Computed values

OsAl (space group Pm-3m), Ar trapped at a vacancy of Al by RPBE on rescaled r²SCAN geometries (remark: not checked against measurements; the small cell strains the interstitial, raising its energy; the lone vacancy reconstructs, with one Os atom moved from its own site to a site of Al) → log10 of the vacancy concentration per host atom required to trap 50% of the Ar at 100 °C -80.0, log10 of the vacancy concentration per host atom required to trap 50% of the Ar at 400 °C -44.2, log10 of the vacancy concentration per host atom required to trap 50% of the Ar at 800 °C -27.6
TiAlN2 (titanium aluminum nitride) (space group I41/amd), one Ar atom captured by the N monovacancy by DFT (r2SCAN) (remark: not checked against measurements; the small cell strains the interstitial, raising its energy) → log10 of the vacancy concentration per host atom required to trap 50% of the Ar at 100 °C -81.4, log10 of the vacancy concentration per host atom required to trap 50% of the Ar at 400 °C -45.2, log10 of the vacancy concentration per host atom required to trap 50% of the Ar at 800 °C -28.4
Ti2N (space group P42/mnm), Ar trapped at a vacancy of N by RPBE on rescaled r²SCAN geometries (remark: not checked against measurements) → log10 of the vacancy concentration per host atom required to trap 50% of the Ar at 100 °C -13.5, log10 of the vacancy concentration per host atom required to trap 50% of the Ar at 400 °C -7.3, log10 of the vacancy concentration per host atom required to trap 50% of the Ar at 800 °C -4.4
Ti-Al compound TiAl (space group P4/mmm), one Ar atom captured by the Ti monovacancy by PBEsol on rescaled r²SCAN geometries (remark: not checked against measurements; run without spin, though r2SCAN would give the crystal moments) → log10 of the vacancy concentration per host atom required to trap 50% of the Ar at 100 °C -53.4, log10 of the vacancy concentration per host atom required to trap 50% of the Ar at 400 °C -30.0, log10 of the vacancy concentration per host atom required to trap 50% of the Ar at 800 °C -19.2
HfN (hafnium nitride) (space group Fm-3m), one Ar atom captured by the N monovacancy by DFT (r2SCAN) (remark: not checked against measurements; the small cell strains the interstitial, raising its energy) → log10 of the vacancy concentration per host atom required to trap 50% of the Ar at 100 °C -50.9, log10 of the vacancy concentration per host atom required to trap 50% of the Ar at 400 °C -28.2, log10 of the vacancy concentration per host atom required to trap 50% of the Ar at 800 °C -17.6